rev-vdW-DF2//r²SCAN+rVV10 run on amorphous HfO₂ with 6.7 OH per 100 Å² of surface, tetrakis(dimethylamido)hafnium adsorbed on a full inhibitor layer of benzoic acid (bound by PhCOOH + OH* → C7H5O2* + H2O; 5.0 per nm²), less one molecule per cell,, 1.19 nm² surface unit cell (remark: not checked against measurements; one patch of a glass that a learned potential made) finished: ΔE_ads for the molecularly adsorbed state (negative = stable) = -0.65 eV
transition-state theory on optB88-vdW//r²SCAN+rVV10 run on clean TiN(100) surface, reaction [C5H4N]* + Mo(CO)6 → [C5H4N]Mo(CO)5* + CO at a full inhibitor layer of pyridine (bound by pyridine → C5H4N* + ½ H2; 4.5 per nm²), less one molecule per cell,, 1.78 nm² supercell, gas pressure 10 Pa (remark: not checked against measurements; from a constrained structure, not a true saddle; its electronic state is in doubt; the final products' energy is unknown; with estimated vibrations) finished: log10(net TOF / s⁻¹) at 150 °C, without competing reactions = -44.2, log10(net TOF / s⁻¹) at 250 °C, without competing reactions = -36.2, log10(net TOF / s⁻¹) at 350 °C, without competing reactions = -30.6